Simulation summary

| Formula | Space group | Method | Result |
|---|---|---|---|
| ZrCu$_{2}$Bi$_{2}$O$_{4}$S$_{2}$ | I4/mmm | DFT (r2SCAN) | zz component of the O electric-field-gradient tensor in its principal axis system -2.29 ×10²¹ V/m²; asymmetry parameter of the electric field gradient at O 0.45; magnitude of the O quadrupole coupling constant 1.42 MHz; highest O NQR frequency 0.410 MHz; zz component of the S electric-field-gradient tensor in its principal axis system 1.90 ×10²¹ V/m²; asymmetry parameter of the electric field gradient at S 0.00 |
| RuCrGdO$_{6}$ | Cc | r²SCAN+U | zz component of the Gd electric-field-gradient tensor in its principal axis system -7.97 ×10²¹ V/m²; asymmetry parameter of the electric field gradient at Gd 0.38; magnitude of the Gd quadrupole coupling constant 245 MHz; highest Gd NQR frequency 125 MHz; zz component of the Cr electric-field-gradient tensor in its principal axis system -6.97 ×10²¹ V/m²; asymmetry parameter of the electric field gradient at Cr 0.07 |
| Zn$_{2}$CoLa | Cmcm | DFT (r2SCAN) | zz component of the La electric-field-gradient tensor in its principal axis system 6.96 ×10²¹ V/m²; asymmetry parameter of the electric field gradient at La 0.55; magnitude of the La quadrupole coupling constant 34.7 MHz; highest La NQR frequency 7.19 MHz; zz component of the Co electric-field-gradient tensor in its principal axis system -4.31 ×10²¹ V/m²; asymmetry parameter of the electric field gradient at Co 0.39 |
| CoMn$_{2}$Ge | P4/mmm | DFT (r2SCAN) | zz component of the Mn electric-field-gradient tensor in its principal axis system -6.04 ×10²¹ V/m²; asymmetry parameter of the electric field gradient at Mn 0.00; magnitude of the Mn quadrupole coupling constant 48.2 MHz; highest Mn NQR frequency 14.5 MHz; zz component of the Co electric-field-gradient tensor in its principal axis system -2.23 ×10²¹ V/m²; asymmetry parameter of the electric field gradient at Co 0.00 |
| V$_{2}$CoS$_{4}$ | C2/m | DFT (r2SCAN) | zz component of the Co electric-field-gradient tensor in its principal axis system 6.09 ×10²¹ V/m²; asymmetry parameter of the electric field gradient at Co 0.44; magnitude of the Co quadrupole coupling constant 61.8 MHz; highest Co NQR frequency 13.0 MHz; zz component of the V electric-field-gradient tensor in its principal axis system 2.52 ×10²¹ V/m²; asymmetry parameter of the electric field gradient at V 0.80 |
| NaAgP2O6 | C2/c | DFT (r2SCAN) | zz component of the Na electric-field-gradient tensor in its principal axis system -1.54 ×10²¹ V/m²; asymmetry parameter of the electric field gradient at Na 0.16; magnitude of the Na quadrupole coupling constant 3.87 MHz; highest Na NQR frequency 1.94 MHz; zz component of the Ag electric-field-gradient tensor in its principal axis system 6.52 ×10²¹ V/m²; asymmetry parameter of the electric field gradient at Ag 0.37 |
| AgNa$_{4}$Cl$_{5}$ | Immm | DFT (r2SCAN) | zz component of the Ag electric-field-gradient tensor in its principal axis system 0.42 ×10²¹ V/m²; asymmetry parameter of the electric field gradient at Ag 0.70 |
| Nb$_{2}$Tl$_{4}$O$_{7}$ | P$\bar{3}$m1 | r²SCAN+rVV10 | zz component of the Nb electric-field-gradient tensor in its principal axis system 5.65 ×10²¹ V/m²; asymmetry parameter of the electric field gradient at Nb 0.00; magnitude of the Nb quadrupole coupling constant 43.7 MHz; highest Nb NQR frequency 7.29 MHz |